First-principles data

1. Ti5Pd3 [P4/mmm]: PET-OMat-S (machine-learned potential) min. optical phonon freq. at Γ (imag. as negative) 63.84 cm-1
2. cubic potassium tantalate, started as Pm-3m: PBEsol (remark: without LO-TO splitting) highest phonon wavenumber at q = 0 (without LO–TO splitting) 533 cm-1; vs observed: highest zone-centre phonon 838 cm⁻¹ (cubic perovskite, 295 K, infrared reflectance)
3. Sn2GeSi5 [P-42m]: PET-MAD-S 1.6 (machine-learned potential) isotropic shear modulus μ (Hill approximation) 39.60 GPa, Young's modulus (Voigt–Reuss–Hill average) 99.96 GPa, elastic stiffness constant C$_{11}$ 107.0 GPa, elastic stiffness constant C$_{12}$ 51.84 GPa, elastic stiffness constant C$_{13}$ 50.66 GPa, elastic stiffness constant C$_{33}$ 109.8 GPa
4. F$_{2}$HTl [R$\bar{3}$m]: PBEsol min. optical phonon freq. at Γ (imag. as negative) 75.85 cm-1, orientationally averaged electronic relative permittivity ε$_{r}$,∞ 2.465, isotropically averaged refractive index n(λ → ∞) 1.570, signed birefringence (n$_{ε}$ − n$_{ω}$) -0.032
5. Al$_{7}$Ba$_{2}$Cu [P$\bar{4}$m2]: revTPSS (remark: doubtful) N(E) within ~0.2 eV of E$_{F}$ 0.359 states/eV per atom
6. AsBaLuO$_{6}$Sr [F$\bar{4}$3m]: BLYP isotropic shear modulus μ (Hill approximation) 76.36 GPa, Young's modulus (Voigt–Reuss–Hill average) 192.0 GPa, Γ-point frequency of the computational cell's topmost phonon branch 693.0 cm-1, ν$_{H}$ 0.257, v$_{L}$ (polycrystal) 5.855 km/s, aggregate shear-wave velocity V$_{S}$ 3.348 km/s
7. AuCuGe$_{2}$Sr [I$\bar{4}$m2]: PET-OMAD-S (machine-learned potential) atomic volume 19.5 Å3/atom
8. chalcopyrite zinc tin arsenide [I$\bar{4}$2d]: HSE06 ΔH$_{f}$ -0.27 eV atom⁻¹; vs observed: formation enthalpy -58.6 kJ/mol, or -0.152 eV/atom
9. AuCuZn$_{4}$ [C2/m]: r2SCAN a 4.608 Å, unit-cell parameter b 8.289 Å, unit-cell parameter c 4.577 Å, mass density 10.29 g cm⁻³, average distance from each atom to its closest neighbor 2.657 Å, β angle of the conventional unit cell 105.4 deg
10. TaIrCoAl [R3m], -2% biaxial strain in the (110) plane: PBEsol+DMFT largest long-lived d-shell local moment in the paramagnetic state 1.574 Bohr magnetons, largest instantaneous d-shell moment m$_{inst}$ 1.871 Bohr magnetons
11. GaIn$_{3}$S$_{2}$Se$_{2}$ [R3m], +1% biaxial strain in the (0001) plane: PET-OMat-S+D3(BJ) (machine-learned potential) atomic volume 26.8 Å3/atom
12. Li2HgGeS2Te2 [C2, No. 5]: r2SCAN static relative permittivity 11.8
13. SiH3I [Pmn21]: HSE12s calculated band gap 4.81 eV
14. titanium orthosilicate (TiSiO$_{4}$) [P6$_{3}$mc]: GAM (remark: doubtful) harmonic average of the effective mass of holes over crystal directions 1.919 m₀
15. Cs2Li2SnO4 [C2/m]: PBEsol aggregate shear-wave velocity V$_{S}$ 2.464 km/s, Debye temperature from elastic constants 332.9 K
16. CsLi5Bi2 [P3m1]: HSE06 calculated band gap 0.30 eV
17. La$_{2}$PdTe [R$\bar{3}$m]: HSE03 (remark: without LO-TO splitting) highest phonon wavenumber at q = 0 (without LO–TO splitting) 129 cm-1
18. I$_{5}$K$_{2}$Rb$_{3}$ [Immm]: HSEsol calculated minimum direct band gap 4.047 eV
19. AgCuHfIn [F$\bar{4}$3m]: HSE06 N(E) within ~0.2 eV of E$_{F}$ 0.319 states/eV per atom, average electron speed at the Fermi level 7.627 10⁵ m/s
20. ZnPb3Te4 [P-43m]: PBEsol calculated band gap 0.00 eV
21. AlBCu$_{2}$Se$_{4}$ [I$\bar{4}$], +1.5% uniaxial strain along [001]: r2SCAN strain energy per atom 0.972 meV atom⁻¹, uniaxial stress (+ tensile, − compressive) 1.101 GPa
22. AsBiK$_{2}$Li$_{4}$ [Pmm2]: AM05+SOC calculated band gap 0.19 eV
23. AgAl$_{6}$Ba [P4/mmm]: r2SCAN-L atomic volume 21.4 Å3/atom
24. Pr2Co3CuB4 [C222, #21]: PBEsol+SOC net magnetic moment μ 0.42 μB per atom